Calculated properties

Formula & Space group & System & Functional & Result \\
\hline
Ga2Se2Te & I41md & +4.5% biaxial strain in the (100) plane & PET-OMat-S (machine-learned potential) & E(ε) − E(0) 15.62 meV per atom; mean biaxial stress (tension positive) 1.802 GPa \\
LiVCoAl & F-43m, #216 & -1.2% biaxial strain in the (001) plane & r2SCAN & E(ε) − E(0) 3.101 meV per atom; mean biaxial stress (tension positive) -3.575 GPa \\
Ga$_4$BAs$_5$ & I-4m2, #119 & -1% uniaxial strain along [100] & CHGNet 0.3.0 (machine-learned potential) & E(ε) − E(0) 0.293 meV per atom; uniaxial tensile stress (negative in compression) -0.465 GPa \\
delta-gallium(II) selenide & - & -1% uniaxial strain along [1-100] & r²SCAN+D3(BJ) & E(ε) − E(0) 0.742 meV per atom; uniaxial tensile stress (negative in compression) -0.971 GPa \\
epsilon-molybdic oxide & - & +0.75% uniaxial strain along [001] & rVV10 & E(ε) − E(0) 0.073 meV per atom; uniaxial tensile stress (negative in compression) 0.239 GPa \\
Ga$_3$Al$_2$N$_4$P & Cm, #8 & -2% biaxial strain in the (010) plane & PBEsol & E(ε) − E(0) 10.92 meV per atom; mean biaxial stress (tension positive) -7.170 GPa \\
AgAlS2 & P3m1 & -2.4% biaxial strain in the (11-20) plane, other dimensions held & SOGGA & E(ε) − E(0) 16.00 meV per atom; mean biaxial stress (tension positive) -6.294 GPa \\
CdGaAlSSe$_3$ & P1, #1 & +1% biaxial strain in the (001) plane & PBEsol & E(ε) − E(0) 0.613 meV per atom; mean biaxial stress (tension positive) 0.395 GPa \\